formula  space group  case  functional  remark  formation enthalpy [eV]
Ca4In3  R-3  v_{Ca}^0 (next to 2 Ca and 6 In), 28-atom cell, In-rich growth conditions  BLYP  doubtful: it includes the strain energy of another functional's geometry  -0.42
HfV3O8  Cm  Va_{V}^0 (site 2 of 3), supercell size: 36 atoms, reference: pure elements  HSE06  doubtful: it includes the strain energy of another functional's geometry  5.67
Hg2Zn2SeTe3  Pm  neutral Hg vacancy (site 4 of 4), 32-atom cell, from the pure elements  PBEsol  doubtful  1.05
ordered CdS0.5Te0.5  Pmn2_1  Cu_{i}^0, supercell size: 32 atoms, reference: pure elements  WC  doubtful: it includes the strain energy of another functional's geometry  1.57